Calculated properties

According to revPBE+D3(BJ), CaHBr (No. 129) ((001) biaxial strain, ε = +2%) has a calculated lowest direct band-gap energy E_dir of 3.796 eV.

According to rev-vdW-DF2, tungsten molybdenum telluride (WMo3Te8) (No. 44) (6 GPa) has a volume of 22.9 Å3/atom.